First-principles data

LiSr2AgAs2 [P-6m2] | DFT-PBEsol | shear modulus (VRH average): 35.62 GPa | VRH Young's modulus: 86.39 GPa | C11: 118.8 GPa | C12: 34.83 GPa | C13: 24.98 GPa
MgYPt4 [F-43m] | PET-OMat-S (machine-learned potential) | shear modulus (VRH average): 67.04 GPa | VRH Young's modulus: 176.3 GPa | C11: 230.3 GPa | C12: 122.7 GPa | C44: 77.66 GPa | VRH Poisson's ratio: 0.315
K4Ta3NbO12 [Im-3m] | DFT-PBEsol | shear modulus (VRH average): 126.5 GPa | VRH Young's modulus: 313.3 GPa | C11: 444.3 GPa | C12: 77.55 GPa | C44: 98.26 GPa
Ti2WPt [Fm-3m] | PET-OMat-S (machine-learned potential) | shear modulus (VRH average): 87.53 GPa | VRH Young's modulus: 228.5 GPa | C11: 321.5 GPa | C12: 132.7 GPa | C44: 83.22 GPa | VRH Poisson's ratio: 0.305
SOBr2 [P21/m] | rVV10 | shear modulus (VRH average): 7.33 GPa | VRH Young's modulus: 18.34 GPa | VRH Poisson's ratio: 0.251
NiAg8 [I4/mmm] | EAM (force field) | shear modulus (VRH average): 35.10 GPa | VRH Young's modulus: 95.31 GPa | C11: 168.8 GPa | C12: 65.86 GPa | C13: 99.32 GPa | C33: 137.5 GPa
CaZrTi2O7 [C2] | MACE-MPA-0 (machine-learned potential) | shear modulus (VRH average): 40.12 GPa | VRH Young's modulus: 108.3 GPa | VRH Poisson's ratio: 0.350 | vL (polycrystal): 7.041 km/s | speed of sound (shear waves, polycrystal): 3.381 km/s | θD from elastic constants: 463.2 K
Cs2KTlF4 [Cm] | PET-MAD-S 1.6 (machine-learned potential) | shear modulus (VRH average): 6.54 GPa | VRH Young's modulus: 17.66 GPa | highest Γ-point phonon frequency of the simulation cell: 229.6 cm-1 | mixing energy relative to Cs3TlF4 and K3TlF4 in the R3m structure: 31.46 meV per atom | VRH Poisson's ratio: 0.349 | vL (polycrystal): 2.390 km/s
Zr4Si3Ge5 [Cm] | PET-MAD-S 1.6 (machine-learned potential) | shear modulus (VRH average): 75.67 GPa | VRH Young's modulus: 183.3 GPa | highest Γ-point phonon frequency of the simulation cell: 354.3 cm-1 | mixing energy relative to ZrSi2 and ZrGe2 in the Cmcm structure: 14.90 meV per atom | VRH Poisson's ratio: 0.211 | vL (polycrystal): 5.718 km/s
Ni3CuAl4 [P4/mmm] | SevenNet-0 (machine-learned potential) | shear modulus (VRH average): 32.86 GPa | VRH Young's modulus: 91.45 GPa | C11: 174.0 GPa | C12: 131.1 GPa | C13: 124.0 GPa | C33: 161.3 GPa
Li2LaGaO4 [I-42m] | MACE-MPA-0 (machine-learned potential) | shear modulus (VRH average): 46.28 GPa | VRH Young's modulus: 121.2 GPa | C11: 223.1 GPa | C12: 68.43 GPa | C13: 76.27 GPa | C33: 114.2 GPa
Zr2ZnSi2 [C2/c] | PET-OMat-S (machine-learned potential) | shear modulus (VRH average): 79.72 GPa | VRH Young's modulus: 196.9 GPa | VRH Poisson's ratio: 0.235 | vL (polycrystal): 6.226 km/s | speed of sound (shear waves, polycrystal): 3.664 km/s | θD from elastic constants: 470.2 K
Ga4P2AsSb [P3m1] | optB88-vdW | shear modulus (VRH average): 36.84 GPa | VRH Young's modulus: 91.86 GPa | C11: 112.8 GPa | C12: 41.68 GPa | C13: 24.64 GPa | C33: 136.8 GPa
Ti3AuRh2 [P4/mmm] | PET-OMat-S (machine-learned potential) | shear modulus (VRH average): 50.90 GPa | VRH Young's modulus: 138.0 GPa | C11: 218.9 GPa | C12: 113.5 GPa | C13: 136.4 GPa | C33: 220.8 GPa
KZn4Sb3 [P4/mmm] | MACE-MPA-0 (machine-learned potential) | shear modulus (VRH average): 4.59 GPa | VRH Young's modulus: 12.99 GPa | C11: 41.53 GPa | C12: 12.34 GPa | C13: 21.79 GPa | C33: 34.12 GPa
Sc2GaAl2N5 [I-4m2] | PET-OMAD-S+D3(BJ) (machine-learned potential) | shear modulus (VRH average): 59.84 GPa | VRH Young's modulus: 161.1 GPa | C11: 305.6 GPa | C12: 77.27 GPa | C13: 146.6 GPa | C33: 222.0 GPa
Ta5WLi4 [Cmmm] | MACE-MPA-0 (machine-learned potential) (remark: doubtful: it relaxed to a cell whose proportions differ from the given one's by over 8%) | shear modulus (VRH average): 18.53 GPa | VRH Young's modulus: 48.07 GPa | highest Γ-point phonon frequency of the simulation cell: 339.3 cm-1 | VRH Poisson's ratio: 0.297 | vL (polycrystal): 2.483 km/s | speed of sound (shear waves, polycrystal): 1.335 km/s
Ir6Zn3AlGa2 [Immm] | SevenNet-l3i5 (machine-learned potential) | shear modulus (VRH average): 46.01 GPa | VRH Young's modulus: 128.4 GPa | highest Γ-point phonon frequency of the simulation cell: 298.0 cm-1 | mixing energy relative to Ir2ZnGa and Ir2ZnAl in the Fm-3m structure: -2.679 meV per atom | VRH Poisson's ratio: 0.395 | vL (polycrystal): 4.208 km/s
CdAl4P4Te [R3m] | MACE-MPA-0 (machine-learned potential) | shear modulus (VRH average): 27.45 GPa | VRH Young's modulus: 73.83 GPa | C11: 123.8 GPa | C12: 56.30 GPa | C13: 51.42 GPa | C33: 150.3 GPa
SnGe2As3 [Cm] | MACE-MPA-0+D3(BJ) (machine-learned potential) | shear modulus (VRH average): 20.16 GPa | VRH Young's modulus: 51.82 GPa | highest Γ-point phonon frequency of the simulation cell: 269.2 cm-1 | mixing energy relative to GeAs and SnAs in the C2/m structure: 15.43 meV per atom | VRH Poisson's ratio: 0.285
Ga5AlAs4Bi2 [P3m1] | PET-OMAD-S (machine-learned potential) | shear modulus (VRH average): 22.62 GPa | VRH Young's modulus: 59.52 GPa | C11: 84.84 GPa | C12: 40.41 GPa | C13: 31.67 GPa | C33: 107.5 GPa
HfSnSi2O8 [I-4m2] | PET-OMat-S (machine-learned potential) | shear modulus (VRH average): 94.05 GPa | VRH Young's modulus: 243.7 GPa | C11: 363.8 GPa | C12: 51.05 GPa | C13: 139.4 GPa | C33: 435.9 GPa
CuZn2Al [Pmmn] | PET-OMAD-S (machine-learned potential) (remark: doubtful: it relaxed to a cell whose proportions differ from the given one's by over 8%) | shear modulus (VRH average): 27.80 GPa | VRH Young's modulus: 76.00 GPa | VRH Poisson's ratio: 0.367 | vL (polycrystal): 4.402 km/s | speed of sound (shear waves, polycrystal): 2.018 km/s | θD from elastic constants: 284.7 K
As4O5 [P21/m] | rVV10 | shear modulus (VRH average): 5.79 GPa | VRH Young's modulus: 15.48 GPa | VRH Poisson's ratio: 0.337
ZrFeNiSi2 [I-4m2] | MACE-MPA-0 (machine-learned potential) | shear modulus (VRH average): 88.00 GPa | VRH Young's modulus: 224.3 GPa | C11: 258.7 GPa | C12: 90.61 GPa | C13: 135.9 GPa | C33: 257.7 GPa
ZrAuLi [I4mm] | SevenNet-0 (machine-learned potential) (remark: doubtful: it relaxed to a cell whose proportions differ from the given one's by over 8%) | shear modulus (VRH average): 20.12 GPa | VRH Young's modulus: 56.37 GPa | C11: 105.2 GPa | C12: 90.90 GPa | C13: 83.57 GPa | C33: 128.3 GPa
Sc2ZrPt3 [Immm] | SevenNet-l3i5 (machine-learned potential) | shear modulus (VRH average): 28.61 GPa | VRH Young's modulus: 80.54 GPa | VRH Poisson's ratio: 0.408 | vL (polycrystal): 4.085 km/s | speed of sound (shear waves, polycrystal): 1.612 km/s | θD from elastic constants: 202.9 K
MgRuIrSn [F-43m] | PET-OMat-S (machine-learned potential) | shear modulus (VRH average): 88.89 GPa | VRH Young's modulus: 227.2 GPa | C11: 269.7 GPa | C12: 121.4 GPa | C44: 100.3 GPa | VRH Poisson's ratio: 0.278
TiPtAl2 [P4/mmm] | PET-OMAD-S (machine-learned potential) | shear modulus (VRH average): 62.67 GPa | VRH Young's modulus: 164.3 GPa | C11: 203.5 GPa | C12: 122.2 GPa | C13: 113.5 GPa | C33: 200.4 GPa
LuRuIn5 [P4/mmm] | PET-MAD-S 1.6 (machine-learned potential) | shear modulus (VRH average): 37.65 GPa | VRH Young's modulus: 97.16 GPa | C11: 130.3 GPa | C12: 36.98 GPa | C13: 61.38 GPa | C33: 116.2 GPa
Ge5S2Se2Te [R3m] | PET-OMat-S (machine-learned potential) | shear modulus (VRH average): 19.68 GPa | VRH Young's modulus: 49.57 GPa | C11: 79.73 GPa | C12: 24.56 GPa | C13: 25.40 GPa | C33: 32.11 GPa
MgTl2Se4 [P-42m] | PET-OMAD-S (machine-learned potential) | shear modulus (VRH average): 13.73 GPa | VRH Young's modulus: 35.29 GPa | C11: 41.79 GPa | C12: 26.39 GPa | C13: 21.34 GPa | C33: 30.69 GPa